DFT results

Task: estimate the PBE result for SnGeO4 in Cmmm (at 7.5 GPa) (remark: without LO-TO splitting).
Answer: highest-frequency Γ mode without LO–TO splitting 802 cm-1

Q: What does PBE give for AgInOS in P3m1 (at 4 GPa)?
A: The volume per atom is 19 Å3/atom.

Q: What does PBE+D3 give for Cd3Bi2S2Cl8 in C2/m (remark: without LO-TO splitting)?
A: The highest-frequency Γ mode without LO–TO splitting is 341 cm-1.

Q: What does MACE-MPA-0 (machine-learned potential) give for RbScNiN2 in P-4m2?
A: The C11 is 50.20 GPa, the C12 is 88.07 GPa, the C13 is 23.77 GPa, the C33 is 81.98 GPa and the C44 is 5.68 GPa.